PbSn₂Si₅ [No. 6] | LDA | energy relative to the composition-weighted average of SnSi₃ and SnPb₃ in their R3m forms: 71.42 meV per atom